{"formula": "LaNi4Ge", "sg": "Cmmm, No. 65", "xc": "PET-OMat-S (machine-learned potential)", "V/N [Å³/atom]": 14.8}
{"formula": "NiAuSn", "sg": "I4/mmm", "case": "+0.75% uniaxial strain along [100]", "xc": "SevenNet-0 (machine-learned potential)", "V/N [Å³/atom]": 17.9}
{"formula": "Cs2NaIrCl6", "sg": "Fm-3m, No. 225", "xc": "r2SCAN+D3(BJ)", "V/N [Å³/atom]": 26.7}
{"formula": "NaMg2GaO4", "sg": "I-42m", "xc": "HSE06 hybrid DFT", "V/N [Å³/atom]": 12.4}
{"formula": "MgCdTe2", "sg": "R3m, No. 160", "case": "-1% uniaxial strain along [0001]", "xc": "HSE06 hybrid DFT", "V/N [Å³/atom]": 34.3}
{"formula": "HgInPTe", "sg": "R3m, No. 160", "xc": "r2SCAN meta-GGA", "V/N [Å³/atom]": 30.1}
{"formula": "Pd2CuSn4", "sg": "R-3m, No. 166", "case": "at 4 GPa", "xc": "r2SCAN meta-GGA", "V/N [Å³/atom]": 20.0}
{"formula": "LiSr2AgP2", "sg": "P-6m2, No. 187", "xc": "r2SCAN meta-GGA", "V/N [Å³/atom]": 22.8}